Simulation summary

When interstitial hydrogen near the interface between amorphous HfO₂ and the underlying amorphous InGaZnO₄ (amorphous InGaZnO₄ layer, 1.9 Å away from interface 1, bonded to 1 oxygen atom(s) when the charge is +1 and 1 when it is -1) is calculated with HSE (remark: one site in one model; one charge is only metastable; the H stays a proton, with its electrons on the stack's own atoms; a charge may be bound only by the small cell; its depth differs with its charge; this method missed its lab check; includes rebonding), the Franck–Condon (vertical) transition level from charge 0 to +1, above E_v of a-InGaZnO₄ is 2.39 eV, the lattice relaxation energy following the vertical 0 → +1 transition is 1.32 eV and the configuration coordinate displacement ΔQ for the +1/0 transition is 18.9 amu^½ Å.

We ran HSE on interstitial hydrogen near the interface between amorphous SiO₂ and the underlying amorphous InGaZnO₄ (amorphous InGaZnO₄ layer, 0.9 Å away from interface 1, bonded to 1 oxygen when the charge is +1 and to 2 gallium when it is -1) (remark: one site in one model; one charge is only metastable; this method missed its lab check; includes rebonding) and found that its Franck–Condon (vertical) transition level from charge 0 to +1, above E_v of a-InGaZnO₄ is -0.16 eV, its lattice relaxation energy following the vertical 0 → +1 transition is 6.03 eV and its configuration coordinate displacement ΔQ for the +1/0 transition is 16.0 amu^½ Å.

We ran HSE on a-Al₂O₃/a-InGaZnO₄ interface with a nearby oxygen vacancy (mixed Al/In coordination (2 Al, 2 In), 0.4 Å inside a-Al₂O₃ from interface 2) (remark: one site in one model; one charge is only metastable; includes a wider rearrangement of the stack; not converged with the cell's size; an unsure charge correction; a lower structure may be missing; this method missed its lab check; includes rebonding) and found that its Franck–Condon (vertical) transition level from charge +1 to +2, above E_v of a-InGaZnO₄ is 1.28 eV, its lattice relaxation energy following the vertical +1 → +2 transition is 2.79 eV and its configuration coordinate displacement ΔQ for the +2/+1 transition is 25.6 amu^½ Å.